Simulation summary

Crystal; Method; Remark; Result
Zr0.45Y0.22Al0.17Ba0.16O1.65 glass; r2SCAN+rVV10; a learned potential made the glass; "density 5.089 g cm⁻³; Young's modulus 107 GPa; mean number of nearest neighbours around a cation 6.17; average distance between bonded atoms 2.263 angstrom; formation energy per atom -3.58 eV/atom"
amorphous Si59B21Al15Ti5 oxide; r2SCAN+rVV10; a learned potential made the glass; "density 2.276 g cm⁻³; Young's modulus 58.1 GPa; mean number of nearest neighbours around a cation 3.80; average distance between bonded atoms 1.609 angstrom; formation energy per atom -2.90 eV/atom"
amorphous Zr34La32Hf23Al11 oxide; DFT (r2SCAN); a learned potential made the glass; static relative permittivity 20.8
Si0.65B0.35O1.82 glass; DFT (r2SCAN); a learned potential made the glass; static relative permittivity 3.55
glassy Fe0.61P0.25Co0.14; DFT (r2SCAN); a learned potential made the glass; "density 7.169 g cm⁻³; mean coordination number 12.0; average distance between bonded atoms 2.542 angstrom; formation energy per atom -0.164 eV/atom"
Nb0.92Al0.08O2.42 glass; r2SCAN with HSE06's shift; a learned potential made the glass; calculated Tauc gap energy ET 4.24 eV
As0.28Se0.28Si0.25S0.19 glass; r2SCAN with HSE06's shift; "a learned potential made the glass; this method failed a lab check: Tauc gap, between like materials"; calculated Tauc gap energy ET 1.93 eV
hafnium silicon aluminum oxynitride glass (Hf0.42Si0.3Al0.28O1.495N0.243); DFT (r2SCAN); a learned potential made the glass; static relative permittivity 11.6
amorphous La75Al25 oxynitride with 47% N; r2SCAN with HSE06's shift; a learned potential made the glass; "calculated Tauc gap energy ET 2.96 eV; n (λ = 633 nm) 2.346"
amorphous Ge19Se76Te5; DFT (r2SCAN); a learned potential made the glass; static relative permittivity 9.93
Nb0.78Si0.22O2.39 glass; r2SCAN with HSE06's shift; a learned potential made the glass; "calculated Tauc gap energy ET 4.28 eV; n (λ = 633 nm) 1.989"
amorphous Ge23Sb18Si18Se41; r2SCAN+rVV10; a learned potential made the glass; "density 4.394 g cm⁻³; Young's modulus 28.3 GPa; mean coordination number 3.02; average distance between bonded atoms 2.479 angstrom; formation energy per atom -0.132 eV/atom"
Te0.486Se0.274As0.24 glass; hybrid DFT (HSE06); a learned potential made the glass; calculated Eg excluding tail states 1.48 eV
hafnium silicon aluminum oxynitride glass (Hf0.56Si0.27Al0.17O1.748N0.112); DFT (r2SCAN); a learned potential made the glass; static relative permittivity 12.6
Se0.57Ge0.26S0.17 glass; DFT (r2SCAN); a learned potential made the glass; static relative permittivity 7.64
amorphous Hf57Ti38Ta5 oxide; DFT (r2SCAN); a learned potential made the glass; static relative permittivity 23.9
Te0.67Sb0.18Si0.15 glass; hybrid DFT (HSE06); a learned potential made the glass; calculated Eg excluding tail states 1.52 eV
Sn0.76Si0.14In0.1O1.95 glass; r2SCAN with HSE06's shift; a learned potential made the glass; n (λ = 633 nm) 1.989
In0.65Si0.3Zn0.05O1.63 glass; DFT (r2SCAN); a learned potential made the glass; static relative permittivity 12.5
indium gallium oxide glass (In0.78Ga0.22O1.5); r2SCAN with HSE06's shift; a learned potential made the glass; n (λ = 633 nm) 2.110
amorphous Ge13Sb8Te79; r2SCAN with HSE06's shift; "a learned potential made the glass; this method failed a lab check: Tauc gap, between like materials"; calculated Tauc gap energy ET 0.565 eV
amorphous As25Ag24Se51; r2SCAN+rVV10; a learned potential made the glass; "density 5.715 g cm⁻³; Young's modulus 26.8 GPa; mean coordination number 3.65; average distance between bonded atoms 2.609 angstrom; formation energy per atom -0.0440 eV/atom"
silicon-boron-carbon-hydrogen glass (14 at.% Si, 64 at.% B, 7 at.% C and 15 at.% H, density 2.298 g/cm³); r2SCAN+rVV10; a learned potential made the glass; "Young's modulus 213 GPa; mean coordination number 5.37; average distance between bonded atoms 1.833 angstrom; formation energy per atom 0.219 eV/atom; p 3.0 GPa"
Ge0.84Al0.16O1.92 glass; r2SCAN+rVV10; a learned potential made the glass; "density 3.645 g cm⁻³; Young's modulus 52.6 GPa; mean number of nearest neighbours around a cation 4.13; average distance between bonded atoms 1.756 angstrom; formation energy per atom -1.90 eV/atom"
Se0.48As0.37In0.15 glass; r2SCAN with HSE06's shift; "a learned potential made the glass; this method failed a lab check: Tauc gap, between like materials"; calculated Tauc gap energy ET 1.24 eV
amorphous Zn64In18Sn18 oxide; r2SCAN+rVV10; a learned potential made the glass; "density 6.160 g cm⁻³; Young's modulus 105 GPa; mean number of nearest neighbours around a cation 4.76; average distance between bonded atoms 2.046 angstrom; formation energy per atom -1.65 eV/atom"
Si0.39Sr0.36Al0.15Sc0.1O1.51 glass; hybrid DFT (HSE06); a learned potential made the glass; calculated band gap Eg including band-tail states 5.26 eV
Ti0.61La0.39O1.8 glass; r2SCAN+rVV10; a learned potential made the glass; "density 5.056 g cm⁻³; Young's modulus 104 GPa; mean number of nearest neighbours around a cation 6.35; average distance between bonded atoms 2.208 angstrom; formation energy per atom -3.55 eV/atom"
Se0.5Te0.26Ge0.15As0.09 glass; r2SCAN with HSE06's shift; a learned potential made the glass; n (λ = 1550 nm) 3.015
Sn0.72Si0.17W0.11O2.11 glass; DFT (r2SCAN); a learned potential made the glass; static relative permittivity 12.4
InGaSnOx glass (In:Ga:Sn = 47:30:23); r2SCAN+rVV10; a learned potential made the glass; "density 6.417 g cm⁻³; Young's modulus 121 GPa; mean number of nearest neighbours around a cation 5.40; average distance between bonded atoms 2.068 angstrom; formation energy per atom -1.84 eV/atom"
Ti0.69Al0.23Ta0.08O1.93 glass; r2SCAN with HSE06's shift; a learned potential made the glass; "calculated Tauc gap energy ET 4.14 eV; n (λ = 633 nm) 2.255"